First-principles data

[r2SCAN] Cs2SeI4 in I4/mmm, (001) biaxial strain, ε∥ = +2.4%, ε⊥ = 0: mean nearest-neighbour distance = 3.174 Å, min. Se–1NN distance = 2.838 Å, distance from Se to its farthest first-shell neighbor = 2.838 Å